DFT results

According to LAK on r2SCAN geometries, crystalline AlAs (F-43m) containing 6.25 Be_Al impurities per hundred Al sites (1.4×10²¹ cm⁻³) (periodic neutral impurities, r2SCAN lattice of the undoped host, spin-orbit coupling neglected) (remark: not checked against measurements) has a computed band gap of the undoped host of 2.167 eV.